CaLaAsSe (space group R3m), (11-20) surface, 8.6 Å film / hybrid DFT (HSE06) / mean distance to the nearest neighbour: 2.886 Å / distance between the film's outermost nuclei: 6.605 Å / shortest distance between two atoms: 2.859 Å
yttrium triiodide (YI<sub>3</sub>) (space group R-3), atomically thin sheet, 1L nanosheet / HSE06+D3 / cleavage energy: 0.11 J/m2
(110)-oriented Heusler Ni<sub>2</sub>MnSn surface, t<sub>film</sub> = 4.2 Å / DFT (PBEsol) / magnetic moment: 1.11 μB/atom
Ta<sub>2</sub>Ru<sub>5</sub>As (space group Pbam) / SCAN+rVV10 (remark: doubtful: it includes the strain energy of another functional's geometry) / formation energy: -0.44 eV/atom
Sc<sub>5</sub>Al<sub>3</sub> (space group P4/mmm) / DFT (r2SCAN) / lattice constant a: 3.126 Å / lattice constant c: 16.98 Å / density: 3.059 g/cm³ / mean distance to the nearest neighbour: 2.973 Å / shortest distance between two atoms: 2.968 Å
Si<sub>11</sub>C (space group P-4m2) / SCAN / density of states within about 0.4 eV of the Fermi level: 0.044 states/eV per atom
BeTl<sub>2</sub>GeTe<sub>4</sub> (space group I-42m) / r2SCAN+SOC / electron effective mass: 0.73 m_e
MgIn2 (space group C2/c), Cu substituting for Mg, 1 in 8 / DFT (PBEsol) / density of states within about 0.4 eV of the Fermi level: 0.400 states/eV per atom
Na<sub>3</sub>Tl<sub>2</sub>Br<sub>5</sub> (space group C2/m) / mBEEF (remark: doubtful: it includes the strain energy of another functional's geometry) / formation energy: -1.50 eV/atom
PuRuB<sub>4</sub> (space group Cmmm), plutonium-site hafnium (HfPu), 1-in-4 replacement / DFT (PBEsol) (remark: not the ground state) / lattice constant a: 7.279 Å / lattice constant b: 9.319 Å / lattice constant c: 3.443 Å / mean distance from the doped site to its 18 nearest neighbours: 2.741 Å / change in volume per atom: -1.858 %
TaTi<sub>3</sub>C<sub>4</sub> (space group Cmmm), neutral vacancy on the carbon sublattice (VC) (next to 1 Ta and 5 Ti), 48-atom cell, chemical potentials of the pure elements / PET-MAD-S 1.6 (machine-learned potential) / formation energy: 0.76 eV
silver tetracyanoborate (AgBC<sub>4</sub>N<sub>4</sub>) (space group P-43m) / hybrid DFT (HSE06) / volume: 19.3 Å³/atom